DFT results

DFT-PBEsol run on (110) full-Heusler GaMnCo2 surface, 4.0 Å thin film finished: avg. NN distance rNN = 2.406 Å, slab thickness d between the centres of the outermost atoms = 2.515 Å, separation of the closest pair of atoms = 2.392 Å